Relaxed structures from a DFT study of the reaction Al(CH3)3* → Al(CH3)2* + CH3* on Al/Ir-terminated IrAl(110) precovered with 7.8 CH3 per nm²

They can include metastable forms and reference structures, such as a clean host or a free molecule. Learned potentials proposed many of the starting structures, and made any amorphous part.

A slab (Al32C8H24Ir32), relaxed in rev-vdW-DF2 with the first 32 atoms held:
96
Lattice="10.4141 0 0 -3.4714 9.8185 0 0 0 25" pbc="T T F"
Ir 0.868 1.227 6
Al 3.471 1.227 6
Ir 6.075 1.227 6
Al 8.678 1.227 6
Al 0 3.682 6
Ir 2.603 3.682 6
Al 5.207 3.682 6
Ir 7.81 3.682 6
Ir -0.868 6.136 6
Al 1.736 6.136 6
Ir 4.339 6.136 6
Al 6.943 6.136 6
Al -1.736 8.591 6
Ir 0.868 8.591 6
Al 3.471 8.591 6
Ir 6.075 8.591 6
Al 0 0 8.126
Ir 2.603 0 8.126
Al 5.207 0 8.126
Ir 7.81 0 8.126
Ir -0.868 2.455 8.126
Al 1.736 2.455 8.126
Ir 4.339 2.455 8.126
Al 6.943 2.455 8.126
Al -1.736 4.909 8.126
Ir 0.868 4.909 8.126
Al 3.471 4.909 8.126
Ir 6.075 4.909 8.126
Ir -2.603 7.364 8.126
Al 0 7.364 8.126
Ir 2.603 7.364 8.126
Al 5.207 7.364 8.126
Ir 0.877 1.215 10.201
Ir 6.092 1.231 10.25
Ir 7.85 3.648 10.203
Ir 2.601 3.69 10.196
Ir -0.851 6.117 10.199
Ir 4.305 6.17 10.202
Ir 0.848 8.612 10.204
Ir 6.058 8.585 10.245
Al 3.469 1.238 10.306
Al 8.68 1.204 10.331
Al 0.009 3.67 10.295
Al 5.209 3.697 10.261
Al 6.947 6.119 10.261
Al 1.733 6.151 10.288
Al -1.736 8.578 10.306
Al 3.467 8.614 10.326
Ir 6.081 4.907 12.241
Al 5.153 0.025 12.375
Ir -0.831 2.445 12.396
Al 1.763 2.46 12.379
Ir 4.35 2.538 12.378
Al 6.965 2.479 12.427
Al -1.722 4.872 12.43
Ir 0.881 4.926 12.382
Al 3.476 4.957 12.418
Al 5.19 7.337 12.43
Ir 7.791 7.288 12.376
Al -0.028 7.352 12.388
Ir 2.574 7.377 12.375
Al -3.437 9.79 12.362
Ir -0.877 9.808 12.411
Ir 4.336 9.816 12.543
C 7.074 1.118 14.328
C 5.05 8.693 14.342
H 6.738 2.182 14.378
H 5.383 7.628 14.398
C 1.905 7.813 14.401
C -0.311 2.134 14.472
C 4.332 2.892 14.523
C 1.187 4.828 14.521
C 7.915 6.903 14.518
C 2.444 0.011 14.565
H 0.759 2.12 14.722
H 0.95 7.352 14.699
H 1.815 8.872 14.687
H 6.236 0.587 14.8
H 5.084 3.636 14.825
H 2.019 5.457 14.85
H 7.216 6.117 14.839
H 5.888 9.221 14.819
H 9.71 1.19 14.864
H 3.364 3.242 14.909
H 1.378 3.82 14.893
H -1.497 6.615 14.875
H -2.065 9.758 14.918
H 2.874 0.93 14.974
H 7.926 1.097 15.009
H 4.563 1.945 15.027
H -0.765 2.958 15.039
H 0.272 5.185 15.02
H 2.674 7.365 15.047
H -2.764 7.834 15.033
H 4.183 8.727 15.007
H -0.491 8.973 14.994
